Computed values

Within HSE, the copper thallium indium selenide Cu2TlInSe4 (I-4) (remark: doubtful: it includes the strain energy of another functional's geometry) is found to have a mixing enthalpy with respect to I-42d CuInSe2 and I-42d CuTlSe2 of 1.607 meV per atom.